Compound & Symmetry & Case & Method & Calculated band gap [eV] \\
\hline
Au2Ag & Pnma & (100) surface, 11.6 Å film & vdW-DF-C09 & 0.00 \\